First-principles data

Calculations on C on Si's site next to Cl on C's site in 4H-SiC (P63mc) (on the hexagonal site of C and the quasi-cubic site of Si, net spin 0 μB at charge +1 and 1 μB at charge 0) with DD-r²SCAN (remark: from an extrapolated curve; such barriers missed their lab check, and real ones can be far lower) yield a classical e⁻ capture barrier (CCD curve crossing, q_initial = +1) of 0.01 eV. With LAK on r²SCAN geometries, we obtain for GaSb (F-43m) with Se on 3.12% of the Sb sites (5.5×10²⁰ cm⁻³) (periodic array of neutral dopants, at the undoped r2SCAN+rVV10 lattice, no spin-orbit coupling) (remark: not checked against measurements) an E(lowest split CBM level, doped) − E_CBM(undoped) of -0.357 eV, a spectral weight of the lowest level formed by splitting of the conduction band edge E_c of 46 %, a doping-induced shift of the second-lowest level of the split conduction band edge of 0.044 eV and a spectral weight of the second-lowest CBM-derived level of 49 %. Calculations on the first intermediate in the aqueous cleavage of the Si-H bond of SiH(GeH3)(OH)-H (a cluster model of SiGe) by OH⁻ (3 further explicit waters, etchant at 1 mol/L, associative path; at this point: adduct) with B3LYP-D4/C-PCM yield a silicon–hydrogen separation along the bond to the leaving group of 1.491 Å. Calculations on N,N-dimethyltrimethylsilylamine on a bare ZrN(100) slab (molecular adsorption, coverage 0.73 nm⁻²) with r²SCAN+rVV10 (remark: this method missed its lab check) yield an E_ads (negative for stable adsorption) of -1.38 eV. With DD-RSH-CAM, we obtain for Rh on Ti's site in rhombohedral BaTiO3 (R3m) (remark: less sure for a partly filled d or f shell) a trap level E_t − E_v (-/2-) of 3.56 eV and a trap depth E_c − E_t (-/2-) of 1.63 eV. With HSE06, we obtain for Au at a substitutional site adjacent to S at a substitutional site in diamond cubic silicon (Fd-3m, no. 227) (M_tot = 1 μ_B at q = 0, M_tot = 0 μ_B at q = -1) (remark: such energies were too low in their lab check) a vertical electron photoionization energy of the defect in charge state -1 of 0.31 eV, a vertical photoluminescence energy for hole capture at charge -1 of 0.83 eV and a vertical valence-band-to-defect transition energy, initial charge 0 of 1.11 eV. With HSE06 ΔSCF on r²SCAN+rVV10 geometries, we obtain for a surface O atom (bonded to Ga, and to Zr of the adsorbate; 0.3 Å below the adsorbate-free surface's top heavy atom) beside the adsorbed product of the step O-H* + O-Zr(C5H5)(NMe2)2* → (O)2Zr(C5H5)(NMe2)* + HNMe2 (earlier: ZrCp(NMe2)3 binds at O-H and loses NMe2 as HNMe2) on a-InGaZnO4 with OH coverage of 6.9 nm⁻² (0.86 nm⁻² coverage) (remark: its lab check passed, but had no case like this; one small patch, and a learned potential made the glass; the surface is metastable, as it has a lower form; the product may have lower forms) a BE(O 1s) relative to E_vac of the surface prior to adsorption (single-line experimental calibration) of 534.44 eV and an O 1s relative binding energy (substrate line set to zero) of -0.10 eV. Calculations on the gas-phase protolysis SiHFI2 + HF → SiF2I2 + H2 with transition-state theory with Eckart tunneling on ωB97M-V//ωB97X-D3(BJ) (remark: this method missed its lab check on rates) yield a decadic logarithm of the reaction rate constant in cm³ per molecule per second at 100 °C in the high-pressure limit of -31.4, a decadic logarithm of the reaction rate constant in cm³ per molecule per second at 200 °C in the high-pressure limit of -27.6, a decadic logarithm of the reaction rate constant in cm³ per molecule per second at 300 °C in the high-pressure limit of -25.1 and a decadic logarithm of the reaction rate constant in cm³ per molecule per second at 400 °C in the high-pressure limit of -23.3. Calculations on the aqueous oxidation of the Si-Si bond of SiH(OSiH3)(SiH3)-SiH3 (a cluster model of silicon's native oxide) by H2SO5 (+3 explicit H2O, [preassociated etchant] = 1 M, stepwise oxidation) with r²SCAN-D4/SMD//B3LYP-D4 (remark: this method missed its lab check) yield an overall free-energy barrier ΔG‡ (25 °C, largest climb from the reactants or any earlier minimum) of 101.1 kJ mol⁻¹ and a log10 of the per-bond transition state theory rate in s⁻¹ at 25 °C with 1 M preformed etchant complex of -4.9. With RPBE, we obtain for diffusion of the pair of substitutional Pd and a vacancy on Al sites along the Σ5 (210)[001] symmetric tilt grain boundary in L12 Al3Sc (remark: not checked against measurements) a segregation energy of the defect from the Al3Sc lattice interior (negative = trapped at the boundary) of -1.54 eV. With HISS + one-dimensional multiphonon theory with HSE06 coupling, we obtain for a Li dopant on a Ga site adjacent to an O monovacancy in beta-gallium oxide (O site with 3 Ga neighbours at a mean 1.91 Å and Ga site with 6 O neighbours at a mean 2.00 Å, magnetic moment 1 μ_B at q = -1 and 0 μ_B at q = -2, metastable configuration at q = -2) (remark: one charge is never the lowest (negative U); one vibration describes it poorly; such values missed their lab check badly, and real capture can be far faster) a direct multiphonon electron capture cross-section at room temperature, charge state -1 of 2.7e-15 cm². Calculations on a C atom (in C6H16N2Zr; bonded to 3 H and N; one of 2 alike) of the adsorbed product of the step O-H* + O-Zr(NEtMe)3* → (O)2Zr(NEtMe)2* + HNEtMe (earlier: Zr(NEtMe)4 binds at O-H and loses NEtMe as HNEtMe) on amorphous SiO2 with 4.1 OH per nm² (coverage 0.69 per nm²) with HSE06 ΔSCF on r²SCAN+rVV10 geometries (remark: its lab check passed, but had no case like this; one small patch, and a learned potential made the glass; the surface is metastable, as it has a lower form; the product may have lower forms) yield a BE(C 1s) relative to E_vac of the surface prior to adsorption (single-line experimental calibration) of 290.82 eV. With r²SCAN+rVV10, we obtain for ZrO2 in the antipolar orthorhombic phase, space group Pbca (No. 61) (in-plane cell vectors of the polar phase's (011) plane scaled by +3% biaxial strain, own orientation of lowest energy) a unit-cell volume per cation site of 34.91 Å^3 and an average in-plane normal stress, (σ_1 + σ_2)/2, tension positive of 11.9 GPa. Calculations on the reaction Ir(cod)(Cp)* → Ir(cyclo[CCHCHCHCH])(cod)* + H* on Ir(211) precovered with 1.6 (Cp) per nm² (1.82 nm² cell, cod: 1,5-cyclooctadiene) with RPBE//rev-vdW-DF2 (remark: an adsorbate's ring lies on the surface, and has nearly left its metal; the barrier may be far too high, as the path may not begin at the reactant's lowest pose; the reactant is unbound in this method, so this means little) yield an intrinsic activation energy of the surface step, from the adsorbed reactant of 1.00 eV. Calculations on S on the Si site at the metastable configuration of the tetragonal MoSi2(110)/α-quartz SiO2(0001) coincidence interface, quartz O-terminated (1 solute per 1.59 nm², 9:7 surface unit cell match, twist angle 19°, SiO2 strain 4.4% and 4%) with r²SCAN (remark: not checked against measurements; an idealized interface, with no sites tried inside the SiO2; the partner has distorted; the clean interface may be only metastable; the host has moments that may be an artifact) yield an E_seg at the most stable segregation site, relative to a substitutional site in bulk MoSi2 (negative if bound) of -2.49 eV. With HSE06, we obtain for a F dopant on an O site adjacent to a F dopant on an O site in alpha-quartz germanium dioxide (P3121, no. 152) (minimum-energy configuration at every charge state) (remark: the pair may not be bound; not checked against measurements) a biaxial strain coefficient of the formation energy ((001) plane, tensile strain positive) in charge state +2, Fermi energy at the valence-band maximum of 27 meV/%, a lowest slope of formation energy vs. tensile strain among defect orientations, uniaxial stress along [100], charge +2, Fermi level at the valence band maximum of -11 meV/% and a max. dE_f/dε over orientations (uniaxial stress ∥ [100], tensile ε > 0, q = +2, E_F = E_VBM) of 23 meV/%. With HSE06, we obtain for Ga on Sn's site in Zn2SnO4 (P4122) (remark: not checked against measurements) a q_max (stable charge states) of 1 e and a minimum stable charge state of -1 e. Calculations on a Zn atom (bonded to 4 O at 1.90 to 2.03 Å) in a-In–Ga–Zn–O with cation ratio In:Ga:Zn = 2:1:3 (no defects, quench #3) with HSE06 on r²SCAN geometries (remark: such values missed their lab check; a learned potential made the glass) yield a ⁶⁷Zn quadrupolar coupling constant C_Q of 26.9 MHz. With PBE0-D3(BJ) on r²SCAN+rVV10 geometries, we obtain for the reaction B-C + HBr → B-Br + H-C of one molecule with one B-C bond in amorphous SiBCN with 8 at.% H (Si28B24N54C8H10 model) (lowest identified by screening such bonds) (remark: barely checked against measurements; the glass is a bond-switching model; this glass's gap and easiest reactions may be those of defects; probably about 0.2 eV too low, to judge by coupled cluster on molecules; the molecule may have easier ways to react) an energy of the transition state with respect to the separated reactants (free molecule and glass) of 1.26 eV. With HSE06 on r²SCAN+rVV10 geometries, we obtain for Ce-alloyed polar Pca2₁ ZrO2 with Ce on 12.5% of cation sites (in-plane lattice fixed to the polar phase's (111) plane at -2% biaxial strain, most stable orientation of this phase, one Zr28Ce4O64 special quasirandom structure) (remark: not checked against measurements) a total energy difference with respect to the Pca2_1 ferroelectric film of -0.4 meV per formula unit. With rev-vdW-DF2, we obtain for the reaction SiH3CH3* → SiH2CH3* + H* on Si-terminated TaSi2(10-12) precovered with 11.8 Si per nm² (1.53 nm² cell) (remark: this method missed its lab check on clean surfaces' barriers; it binds differently on the clean surface) a transition-state destabilisation relative to the clean surface, both energies referenced to the gas (positive = less stable) of 0.94 eV. With transition-state theory on PBEsol with r²SCAN+rVV10's prefactor, we obtain for a single Co atom adsorbed at the B step edge (triangular microfacet) of Ag(111) (remark: the same calculation in r2SCAN+rVV10 missed its lab check on barriers; only a scale, as the barrier is under 3 kT) a terrace site-to-site jump frequency per path at 25 °C of 1.2e+11 s⁻¹, a terrace site-to-site jump frequency per path at 100 °C of 2.2e+11 s⁻¹, a terrace site-to-site jump frequency per path at 250 °C of 4.2e+11 s⁻¹ and a terrace site-to-site jump frequency per path at 400 °C of 6.1e+11 s⁻¹. With PBE0-D3(BJ)/SMD//B3LYP-D4, we obtain for the aqueous oxidation of the Si-As bond of SiH2(OH)-AsH2 (a cluster model of arsenic-doped silicon) by H2O2 with HCl (+3 explicit H2O, [preassociated etchant] = 1 M, stepwise oxidation) (remark: this method missed its lab check) a free energy of the pre-reaction complex with respect to the isolated reactants at 25 °C of 12.2 kJ mol⁻¹, a ΔG of the first intermediate (adduct) vs. separated reactants at 25 °C of 44.3 kJ mol⁻¹, a relative Gibbs energy of TS2 (hydrogen transfer, 25 °C, separated reactants as zero) of 44.0 kJ mol⁻¹, a Gibbs energy ΔG of the 2nd intermediate (addition complex) relative to the infinitely separated reactants at 25 °C of 43.1 kJ mol⁻¹, a relative free energy of the third TS with respect to the separated reactants, As-O forms, Si-As breaks, O-O breaks and H transfers, 25 °C of 76.8 kJ mol⁻¹ and a Gibbs free energy of the product complex relative to the separated reactants at 25 °C of -365.9 kJ mol⁻¹. Calculations on the reaction Ge-Ge + H2S → Ge-SH + H-Ge of one molecule with one Ge-Ge bond in GeSe (amorphous) (at one 2.5 Å bond picked for a low product and as typical, with the attacked Ge bonded to 3 Se and 1 Ge, and the leaving Ge to 4 Ge at angles of 82°, 107° and 112° to the bond) with PBE0-D3(BJ) on r²SCAN+rVV10 geometries (remark: the same calculation in r2SCAN+rVV10 missed its lab check on reaction energies; a learned potential made the glass) yield an overall reaction energy from the free gas molecule and guest-free glass to the product (negative if downhill) of 0.15 eV. Calculations on a C atom (bonded to 3 H and N; one of 2 alike) of intact adsorbed SiMe3(NMe2) on bare Cu2O (111) substrate (0.81 nm⁻² coverage) with HSE06 ΔSCF on r²SCAN+rVV10 geometries (remark: not checked against measurements; another termination may be more stable; the surface is metastable, as it has a lower form) yield a XPS chemical shift of C 1s with respect to C bonded to 3 H and one N in gaseous (dimethylamino)trimethylsilane of -0.17 eV. With B3LYP-D4/C-PCM with no outer waters, we obtain for [Zn(NO3)3(H2O)3]⁻ in aqueous solution (octahedral, singlet, ligand bound by 3 O; ligand, in any protonation state: nitrate) a highest harmonic frequency of 3794 cm^-1. With HSE06 ΔSCF, we obtain for a Zn atom (bonded to 4 O at 1.92 to 2.26 Å; 2.6 Å from the defect's centre; 0.9 Å into the amorphous In3GaZn2O8 from the interface) at an O vacancy (charge +2; 0.4 Å into the amorphous Al2O3 from the interface) in a stack of amorphous Al2O3 on amorphous In3GaZn2O8 (remark: atoms' shifts narrowly missed their lab check; one small model of the interface; includes a wider rearrangement of the stack) a defect-induced shift in the Zn 2p binding energy of the same atom of 0.26 eV. Calculations on a N dopant on an O site adjacent to an O monovacancy in zircon (ZrSiO4) (charge 0, spin 1/2, about Cs symmetry, nucleus: Zr with 6 O at 2.07 to 2.27 Å and 1 N at 2.12 Å, 3.06 Å from the atom with the most spin) with DD-PBE0 on HSE06 geometries (remark: this charge is never the stable one; the isotropic part is numerically unsure by about 3 MHz; the isotropic part lacks core polarization) yield an isotropic component of the ⁹¹Zr hyperfine tensor of 13.4 MHz. Calculations on the scission by HF(aq) with H3PO4(aq) of the Si–N bond in the SiH(OH)2-NHSiH3 cluster model of SiN_x (3 more waters included explicitly, 1 mol dm⁻³ etchant with its components already associated, proceeds associatively) with ωB97M-V/SMD//B3LYP-D4 (remark: this method missed its lab check) yield a free energy of the pre-reaction complex with respect to the isolated reactants at 25 °C of 21.5 kJ mol⁻¹, a Gibbs free energy of the first transition state (Si-F bond formation and 2 H transfers) relative to the separated reactants at 25 °C of 39.3 kJ mol⁻¹, a Gibbs free energy change for forming the intermediate adduct from the separated reactants at 25 °C of -18.0 kJ mol⁻¹ and a Gibbs free energy of the product complex relative to the separated reactants at 25 °C of -50.7 kJ mol⁻¹. Calculations on the O atom (of those within 4 Å) whose 1s level changes most at an O vacancy (charge 0) in amorphous In-Ga-Zn oxide (In:Ga:Zn = 1:4:1) with r²SCAN with half a core hole (remark: such values missed their lab check; a learned potential made the glass; some sites may ionize in a larger cell; some sites include a lasting rearrangement of the glass) yield a spectral centroid E_c of the O K-edge absorption over 528–548 eV at 1 eV broadening, calibrated using the measured ZnO peak and averaged over the 8 sites with 1 In + 2 Ga coordination of 538.88 eV, a center of gravity of the O K-edge absorption from 528 to 548 eV (mean of the 3 sites coordinated to 1 In, 1 Ga and 1 Zn, with 1 eV broadening, energy scale calibrated to the measured ZnO peak) of 538.94 eV, a mean change in the oxygen K-edge X-ray absorption onset energy of the same atom on introducing the defect (32 sites) of -0.37 eV, a defect-induced shift of the O K-edge XAS onset for the same atom (lowest of 32 sites) of -1.37 eV, a shift in the O K-edge onset energy relative to the same atom in the defect-free structure, highest value among 32 sites of 0.64 eV and a standard deviation (1σ) of the O K-edge absorption onset shift over 32 sites of 0.40 eV. With r²SCAN, we obtain for the Co_Cu-C_i pair in copper (Fm-3m, no. 225) (supercell size: 108 sites) a Co–C distance in the lowest-energy configuration found of 1.77 Å. Calculations on a Ga atom (bonded to 5 O at 1.89 to 2.13 Å) in amorphous In-Ga-Zn oxide (In:Ga:Zn = 2:3:1) (defect-free, quenched sample 5) with r²SCAN (remark: such values missed their lab check; a learned potential made the glass) yield a NQCC C_Q for Ga-71 of 9.0 MHz and a quadrupolar asymmetry of 0.52.